Computed values

| Compound | Symmetry | System | Functional | Remark | PAW-sphere p spin population of the atom [electrons] |
|---|---|---|---|---|---|
| monoclinic zirconia | - | Mg<sub>Zr</sub>–Ti<sub>Zr</sub> pair, charge -1, spin 1/2, about C1 symmetry, nucleus: O with 3 Zr at 2.03 to 2.18 Å, 2.93 Å from the atom with the most spin | HSE06 | this charge is never the stable one | 0.020 |
| monoclinic hafnium oxide | P2<sub>1</sub>/c, No. 14 | Ca<sub>Hf</sub>–N<sub>O</sub> pair, charge +1, spin 1, on the O site with 3 Hf at a mean 2.08 Å, about C1 symmetry, nucleus: O with 3 Hf at 2.07 to 2.12 Å, 2.55 Å from the atom with the most spin | HSE06 | - | 0.050 |
| boron nitride (BN) | F-43m, No. 216 | V<sub>B</sub>–H<sub>i</sub> pair, charge 0, spin 1, about C3v symmetry, nucleus: N with 1 H at 1.02 Å and 3 B at 1.55 Å, 2.76 Å from the atom with the most spin | HSE06 | - | 0.001 |
| ordered Hf<sub>0.5</sub>Zr<sub>0.5</sub>O<sub>2</sub> | Pc, No. 7 | La<sub>Hf</sub>–V<sub>O</sub> pair, polar orthorhombic phase, Hf and Zr in alternate (001) planes, charge +2, spin 1/2, on the O site with 2 Hf and 1 Zr at a mean 2.11 Å, about C1 symmetry, nucleus: O with 1 Hf at 2.01 Å, 1 Zr at 2.15 Å and 1 La at 2.46 Å, 2.33 Å from the atom with the most spin | HSE06 | the defect's images may have set the spin's place | 0.265 |